Calculated properties

Si: silicon with 1 B and 2 Zn added, and 1 Si removed, in charge state +1, structure a157de / PBEsol / ΔE vs. initial structure: -1.94 eV